Calculated properties

InGaZnO₄ (amorphous), O atom (neighbours Ga at 1.80 Å (which has 4 O), Ga at 1.92 Å (5 O), In at 2.05 Å (6 O); 3.41 Å from the defect) at an O vacancy (charge +2; the missing O was bonded to 2 Ga and 1 Zn; nearest metals Ga at 2.3 Å, Zn at 2.6 Å, Ga at 3.0 Å, Ga at 3.4 Å and Zn at 3.4 Å); DFT-r2SCAN (remark: not checked against measurements; a learned potential made the glass; without the cell's charged background, about 0.2 eV higher per unit of positive charge; with the core hole its sign may differ); initial-state oxygen 1s core-electron binding energy minus its mean value in the film without defects: -0.62 eV; initial-state contribution to the O 1s binding energy shift, referenced to the same atom with no defect present: -0.49 eV